Calculated properties

According to r2SCAN, the (311) orthorhombic NbRuB surface [Pmma] has an adsorption energy of H2O by r2SCAN of -1.08 eV, an adsorption energy of NH3 by r2SCAN of -1.46 eV and an adsorption energy of H2O less that of NH3 by r2SCAN of 0.375 eV. According to r2SCAN, against HSE06's band edges, interstitial Cu in Sr2GeO4 [Pna21] has a defect's donor level, below the conduction-band bottom of 1.35 eV, a defect's acceptor level, above the valence-band top of 4.12 eV and a defect's deepest level, from the nearer band edge of 1.72 eV. According to r2SCAN, the (331) Heusler MgNi$_{2}$Sn surface (spin polarization neglected) has a work function of 4.0 eV. According to r2SCAN, Ti$_{2}$CCl$_{2}$ MXene has a density of 3.70 g/cm³, a cohesive energy of 5.52 eV/atom and a states at Fermi level of 0.307 per eV per atom.